Computed values

formula & space group & theory & mean density of states in a window of roughly ±0.2 eV centred on E$_F$ [states/eV per atom] \\
\hline
VMoS$_5$ & I4mm & DFT (PBE) & 0.673 \\
Sc$_3$YN & Pm$\bar{3}$m & r2SCAN meta-GGA & 1.726 \\